Crystal, Space group, Theory, Result, experiment
Mn₂Ni, "Pnma, orthorhombic", r2SCAN+rVV10, density ρ 7.51 g/cm^3; ΔE vs. competing phases 37 meV/atom; cohesive energy of the solid 4.10 eV per atom; electronic DOS g(EF) 0.48 per eV per atom, -
scheelite-type calcium molybdate, "I4₁/a, tetragonal", r2SCAN+rVV10, density ρ 4.35 g/cm^3; ΔE vs. competing phases -204 meV/atom; cohesive energy of the solid 6.05 eV per atom, density 4.34 g/cm³ (powellite)
Ba₃Ag₄Bi₄, "Immm, orthorhombic", DFT-r2SCAN, density ρ 8.34 g/cm^3; ΔE vs. competing phases 21 meV/atom; cohesive energy of the solid 3.06 eV per atom; electronic DOS g(EF) 0.16 per eV per atom, -
Ba₇TiTa₁₆O₄₈, "P3̄1m, trigonal", r2SCANh, density ρ 7.10 g/cm^3; ΔE vs. competing phases 56 meV/atom, -
La₈Ir₂₄Ga₁₅As, "Cmm2, orthorhombic", DFT-r2SCAN, density ρ 13.41 g/cm^3; ΔE vs. competing phases 0 meV/atom; cohesive energy of the solid 5.92 eV per atom; electronic DOS g(EF) 0.53 per eV per atom, -
Li3VO4, Pmn21, r2SCAN+rVV10, density ρ 2.72 g/cm^3; ΔE vs. competing phases -151 meV/atom; cohesive energy of the solid 5.21 eV per atom, -
Ba3MgNb2O9, P-3m1, DFT-r2SCAN, density ρ 6.19 g/cm^3; ΔE vs. competing phases -57 meV/atom; cohesive energy of the solid 6.28 eV per atom, "density 6.211 g/cm³ (perovskite, theoretical density from lattice constants)"
ordered GaTe₀.₂₅Se₀.₇₅, "P6₃mc, hexagonal", r2SCAN+rVV10, density ρ 5.15 g/cm^3; ΔE vs. competing phases 25 meV/atom; cohesive energy of the solid 3.43 eV per atom, -
Ba₂O(SeO₄), "P2₁/c, monoclinic", DFT-r2SCAN, density ρ 4.79 g/cm^3; ΔE vs. competing phases 1 meV/atom; cohesive energy of the solid 4.70 eV per atom, -
Cr5Te4Se4, C2/m, DFT-r2SCAN, density ρ 5.93 g/cm^3; ΔE vs. competing phases 25 meV/atom; cohesive energy of the solid 3.43 eV per atom; electronic DOS g(EF) 0.35 per eV per atom, -
Na₆GaAs₃, "P2₁/c, monoclinic", r2SCAN+rVV10, density ρ 3.15 g/cm^3; ΔE vs. competing phases 50 meV/atom; cohesive energy of the solid 2.43 eV per atom, -
Cu₃Au₄, "I4/mmm, tetragonal", DFT-r2SCAN, density ρ 15.51 g/cm^3; ΔE vs. competing phases 1 meV/atom; cohesive energy of the solid 3.65 eV per atom; electronic DOS g(EF) 0.29 per eV per atom, -